gaseous PI⁺, cation of: phosphorus monoiodide by ωB97M-V//ωB97X-D3(BJ) → spin multiplicity of the ground state 2
gaseous Rh(Me-amd)(cod), Me-amd: N,N'-dimethylacetamidinato, cod: 1,5-cyclooctadiene by ωB97M-V//PBE0-D3(BJ) → ground-state spin multiplicity 1
gaseous Mo(CO)3⁺, cation of: tricarbonylmolybdenum by ωB97M-V//ωB97X-D3(BJ) → spin multiplicity of the ground state 2
gaseous Rh(acac)(cod), acac: acetylacetonato, cod: 1,5-cyclooctadiene by ωB97M-V//PBE0-D3(BJ) → ground-state spin multiplicity 1
gaseous CoCl(tmeda), name: chloro(tetramethylethylenediamine)cobalt by ωB97M-V//ωB97X-D3(BJ) → spin multiplicity of the ground state 3
gaseous Ir(EtCp), name: (ethylcyclopentadienyl)iridium by ωB97M-V//ωB97X-D3(BJ) → spin multiplicity of the ground state 3
gaseous WF(NH2), name: amidofluorotungsten by ωB97M-V//ωB97X-D3(BJ) (remark: a ground state's spin is unsure) → spin multiplicity of the ground state 3
gaseous IrS3, name: iridium trisulfide by ωB97M-V//ωB97X-D3(BJ) (remark: spin-contaminated) → spin multiplicity of the ground state 2